Simulation summary

[Pt(C10H12N2O8)]2- (solvent: water), square planar, singlet, ligand bound by 2 amine N and 2 carboxyl O; ligand, in any protonation state: ethylenediaminetetraacetate by ωB97M-V/SMD//B3LYP-D4 with no outer waters => WBI(Pt–N_amine) 0.45, lowest Pt–O(carboxyl) Wiberg bond index 0.34, largest Wiberg bond index between Pt and a carboxyl O of the ligand 0.35